{"compound": "beta-Ga₂O₃", "space_group": "#12", "system": "substitutional H on the O site (H_{O}), three-coordinate oxygen site (two Ga_tet neighbors), defect charge +1, electron–phonon scattering not included, 1 × 10²⁰ defects per cm³", "method": "r²SCAN + T-matrix and Boltzmann transport", "remark": "this method missed its lab check on dopants that give free carriers; the defect's scattering is probably a little low; the longest shear waves are probably too slow", "mean defect scattering rate of 1 THz phonons [ns⁻¹]": 0.18}
{"compound": "dissociation of adsorbed Rh(CH₂CHCH₂)₃ into adsorbed Rh(CH₂CHCH₂)₂(CH₂CHCH) and H on Rh(111)", "method": "RPBE//rev-vdW-DF2", "remark": "this method puts whole depositions too far uphill", "ΔEr (each adsorbed species calculated separately) [eV]": -1.13}
{"compound": "the gas-phase ion-pair formation e⁻ + GaMe(O2CH) → Ga(O2CH)⁺ + CH3⁻ + e⁻", "method": "CCSD(T)//ωB97X-D3(BJ)", "remark": "not checked against measurements", "thermochemical threshold at 0 K [eV]": 10.33}
{"compound": "gas-phase dissociative electron attachment e⁻ + Mo(NMe2) → Mo⁻ + NMe2", "method": "PBE0-D3(BJ)//ωB97X-D3(BJ)", "remark": "not checked against measurements", "thermochemical threshold at 0 K [eV]": 1.76}
{"compound": "EtSH adsorbed on Si(100)-(2×1), with one NH2 and one H on each dimer, and every NH2 on the same side of the row", "system": "coverage 0.85 per nm², intact", "method": "RPBE-D3//r²SCAN+rVV10", "remark": "not checked against measurements", "E_ads (negative for stable adsorption) [eV]": -0.38}
{"compound": "native oxide of tungsten, modeled as amorphous WO₃ with 4.1 OH per nm²", "system": "reaction O-H* + Hf(OiPr)4 → O-Hf(OiPr)3* + iPrOH (Hf(OiPr)4 = tetraisopropoxohafnium), 1.46 nm² supercell", "method": "ωB97M-V//r²SCAN+rVV10", "remark": "not checked against measurements; one patch of a glass that a learned potential made; other bonds change too", "reaction energy with the products still adsorbed, referenced to the separated reactants [eV]": -2.94, "net reaction energy with reactants and products at infinite separation [eV]": -1.58, "reaction energy for desorption of the gaseous product [eV]": 1.36}
{"compound": "β-Si₃N₄ (0001) surface without adsorbates", "system": "N atom (bonded to 3 H, and to Si of the surface; donating 2 H bonds to N) of intact adsorbed NH3, areal coverage of 0.67 per square nanometer", "method": "r²SCAN ΔSCF on r²SCAN+rVV10 geometries", "remark": "its lab check passed, but had no case like this; the surface is metastable, as it has a lower form", "nitrogen 1s ionisation energy referred to the adsorbate-free surface's vacuum level after calibration against a single measured line [eV]": 406.34, "N 1s binding energy shift relative to the substrate peak [eV]": 3.70, "N 1s BE shift from the substrate line (initial-state part only) [eV]": 2.56, "N 1s XPS shift due to final-state effects, measured from the substrate's own peak [eV]": 1.14}
{"compound": "decomposition step of surface-bound cyclic CH₂CH₂CHCHCH₂CHCHCH to cyclic CCH₂CH₂CHCHCHCH₂CH plus adsorbed H on Al/Ir-terminated IrAl(110)", "method": "r²SCAN+rVV10//rev-vdW-DF2", "remark": "not checked against measurements", "ΔEr (each adsorbed species calculated separately) [eV]": -0.32}
{"compound": "Pd", "space_group": "#225", "system": "Cl bound to a monovacancy, equilibrium vacancies, 1 bar HCl + 1 bar H₂, compound formation excluded", "method": "r²SCAN+rVV10 on rescaled r²SCAN geometries", "remark": "not checked against measurements; run without spin, though r2SCAN would give the crystal moments", "log10 of the chlorine solubility (atoms per host atom) at 100 °C": -31.2, "log10 of the chlorine solubility (atoms per host atom) at 400 °C": -18.7, "log10 of the chlorine solubility (atoms per host atom) at 800 °C": -12.8}
{"compound": "amorphous InGaZnO4", "system": "O atom (bonded to 1 In, 2 Ga and 1 Zn; 2.69 Å from the defect) at an O vacancy holding one H (charge -1; as H on metal; the missing O was bonded to 2 Ga and 1 Zn; nearest metals Ga at 1.9 Å, Zn at 2.1 Å, Ga at 2.7 Å, Ga at 3.1 Å and Zn at 3.4 Å)", "method": "LAK on r²SCAN geometries", "remark": "such values missed their lab check; a learned potential made the glass; it may ionize in a larger cell; metals trap two of the electrons, and in HSE06 such forms are almost never as stable as charge +1", "¹⁷O QCC (C_Q) [MHz]": 2.98}
{"compound": "4H-SiC", "system": "Cu interstitial (Cuᵢ), most stable configuration on the diffusion path", "method": "HSE06 hybrid DFT", "remark": "a rival form or path lies close; not checked against measurements", "P_min (q = +1, EF at VBM), lowest principal value of the elastic dipole tensor Pij (P > 0 for expansion) [eV]": 11.8, "middle of the three eigenvalues of the elastic dipole P, charge state q = +1, Fermi level pinned at the VBM, P > 0 for expansion [eV]": 16.2, "elastic dipole tensor, max. principal value (q = +1, EF at VBM, > 0 for expansion) [eV]": 16.2}
{"compound": "parallel bilayer of Bi2Se3 on InSe in AbbA BcAbC stacking", "system": "stacking notation starts at the bottom, capitals mark anions, common in-plane lattice imposed on the layers", "method": "HSE06 on r²SCAN+rVV10 geometries", "remark": "not checked against measurements", "VB maximum position w.r.t. the vacuum above the slab (at 0.12 of the Γ→K segment) [eV]": -6.039, "layer 1 contribution to the VBM (layers counted from the bottom) [%]": 54, "layer 2 contribution to the VBM (layers counted from the bottom) [%]": 46, "conduction band minimum at Γ relative to the top vacuum level [eV]": -4.744, "fraction of the CBM probability density in layer 1 from the bottom [%]": 6, "fraction of the CBM probability density in layer 2 from the bottom [%]": 94}
{"compound": "O⁻ formation from gas-phase PdO₂⁻ by neutral loss of PdO", "method": "ωB97M-V//ωB97X-D3(BJ)", "remark": "not checked against measurements; a ground state's spin is unsure; spin-contaminated", "ΔE_diss(0 K) [eV]": 3.81}
{"compound": "the reactant complex of the gas-phase protolysis WH2Cp2 + HCl → WH2CpCl + CpH", "system": "singlet", "method": "ωB97X-D3(BJ)", "d(W–C) for the bond broken by the reaction [Å]": 2.23, "Mayer bond order (MBO) of the W–C bond cleaved during the reaction": 2.50, "d(H–Cl) for the bond broken by the reaction [Å]": 1.32, "Mayer bond order (MBO) of the H–Cl bond cleaved during the reaction": 0.86, "W-Cl bond distance (bond that forms during the reaction) [Å]": 3.94, "Mayer bond order of the W–Cl bond formed in the reaction": 0.05}
{"compound": "adsorbed SiClI₃ on Si-terminated Mo₃Si(110)", "method": "optB88-vdW//rev-vdW-DF2", "remark": "the same calculation in rev-vdW-DF2 missed its lab check; some starts fell apart, so it may be short-lived", "adsorption energy (negative values indicate binding) [eV]": -2.43, "energy of formation from HCl(g), SiH₄(g), HI(g) and H₂(g) [eV]": -5.27}
{"compound": "AlCl₃ adsorbate on Cu(111)", "method": "detailed balance with unit sticking on optB88-vdW//rev-vdW-DF2", "remark": "the same calculation in rev-vdW-DF2 missed its lab check on binding energies", "lg(k_des/s⁻¹) at T = 200 °C": 2.3, "lg(k_des/s⁻¹) at T = 300 °C": 4.5, "lg(k_des/s⁻¹) at T = 400 °C": 6.1}
{"compound": "gas-phase reaction Hf(OMe)3(OtBu) → Hf(OMe)2(OtBu) + OMe", "method": "PBE0-D3(BJ)", "d(Hf-O) to the leaving ligand in the reactant [Å]": 1.916, "total Mayer-Wiberg bond order to the leaving ligand": 0.96, "relaxed force constant of the breaking bond [N/m]": 405, "total Bader charge of the departing ligand in the reactant complex [e]": -0.68, "electronic bond dissociation energy without fragment relaxation [kJ mol⁻¹]": 505}
{"compound": "wurtzite ZnO", "space_group": "P63mc", "system": "interstitial N, net spin 2 μB at charge +1 and 1 μB at charge 0", "method": "HSE06 hybrid DFT", "remark": "such values missed their lab check", "E(q = +1, Req of q = 0) − E(q = +1, Req of q = +1) [eV]": 1.11, "mean number of phonons emitted (Huang–Rhys factor) on relaxing in charge state +1 from the charge 0 geometry": 29, "effective mode energy in charge state +1, one-dimensional +1/0 configuration coordinate [meV]": 34, "effective mode energy in charge state 0, one-dimensional +1/0 configuration coordinate [meV]": 37, "emission FWHM at 0 K for hole capture in charge state 0 [eV]": 0.48}
{"compound": "gaseous HfMe3", "system": "name: trimethylhafnium", "method": "ωB97X-D3(BJ)", "Hf–C distance (center to ligand) [Å]": 2.211, "C–Hf–C angle [deg]": 115}
{"compound": "bare α-Al2O3(0001)", "system": "C atom (bonded to 2 H, C and Zn, and to Al of the surface; C-C 1.54 Å, C-Zn 2.18 Å, C-surface Al 2.13 Å) of intact adsorbed ZnEt2, coverage 0.73 per nm²", "method": "r²SCAN ΔSCF on r²SCAN+rVV10 geometries", "remark": "not checked against measurements; at best metastable, as a reacted form is lower", "core-level C 1s binding-energy shift (relative to C bonded to 2 H, C and Zn in gaseous ZnEt2) [eV]": 0.22, "initial-state part of the C 1s shift (relative to C bonded to 2 H, C and Zn in gaseous ZnEt2) [eV]": 1.12, "final-state (screening) part of the C 1s shift (relative to C bonded to 2 H, C and Zn in gaseous ZnEt2) [eV]": -0.90}
{"compound": "polar orthorhombic (Pca21) Hf₀.₅Zr₀.₅O₂ with Sn on 6.25% of the cation sites", "system": "stress-free, single Hf₁₅Zr₁₅Sn₂O₆₄ special quasirandom structure, collective polarization reversal through the nonpolar tetragonal intermediate", "method": "DFT-LDA", "remark": "the same calculation in r2SCAN+rVV10 missed its lab check; real films switch at far lower fields", "intrinsic coercive field from the maximum slope of the switching path, forward [MV/cm]": 13.7, "intrinsic coercive field from the maximum slope of the switching path, backward [MV/cm]": 14.6}
{"compound": "MoF₅ on Mo(110) with 7.1 preadsorbed F atoms per nm²", "system": "surface cell area 1.12 nm²", "method": "RPBE//rev-vdW-DF2", "remark": "a rough estimate, and no saddle; the path's top lies elsewhere", "E_barrier for adlayer penetration, from the gas phase [eV]": 0.65}
{"compound": "amorphous In-Ga mixed oxide with a molar In-to-Ga ratio of 1:1", "system": "O atom (neighbours In at 2.16 Å (which has 6 O), In at 2.16 Å (6 O), In at 2.22 Å (5 O), In at 2.32 Å (4 O); 3.7 Å from the defect) at an O vacancy (charge 0; the missing O was bonded to 4 In; nearest metals In at 1.7 Å, In at 2.1 Å, In at 2.5 Å, In at 2.6 Å and Ga at 3.8 Å)", "method": "LAK with a full core hole on r²SCAN geometries", "remark": "such values missed their lab check; a learned potential made the glass; includes a lasting rearrangement of the glass", "chemical shift of the O K absorption edge onset vs. the same atom with the defect absent [eV]": 0.06, "ΔE_centroid (O K-edge XAS, relative to the same atom without the defect) [eV]": 0.03}
{"compound": "SiH₃Cl_ad → SiH₃_ad + Cl_ad on δ-Ni₂Si (100) (Ni-terminated, axes b < a < c)", "method": "rev-vdW-DF2", "remark": "the barrier may be too low, as DFT didn't follow the whole path; it probably has a faster way to split", "length of the breaking Si-Cl bond in the transition state [Å]": 3.14, "transition-state imaginary-mode wavenumber with immobile slab atoms, sign dropped [cm⁻¹]": 51, "transition-state net Bader charge of the adsorbate [e]": -0.32, "zero-point vibrational energy correction to the forward reaction barrier [eV]": -0.03}